Calculated properties

r2SCAN predicts that a Ga atom (bonded to 4 O; 3.02 Å from the defect) at an O vacancy (charge +2; the missing O was bonded to 1 In, 1 Ga and 2 Zn; nearest metals Zn at 2.2 Å, Zn at 2.4 Å, In at 2.4 Å, Ga at 3.0 Å and In at 3.6 Å) in amorphous InGaZnO4 (remark: such values missed their lab check; a learned potential made the glass; includes a lasting rearrangement of the glass) has a quadrupole coupling C_Q of ⁷¹Ga of 32.9 MHz and a field-gradient asymmetry η of 0.30.
rev-vdW-DF2 predicts that MoO2(acac)2 adsorbed on Mo(110) precovered with 3.4 C2H5 per nm² (1.75 nm² cell, acac: acetylacetonate) (remark: this method missed its lab check on clean surfaces; an adsorbed state may be short-lived) has a change in adsorption energy from the clean surface (positive if weaker) of 0.96 eV.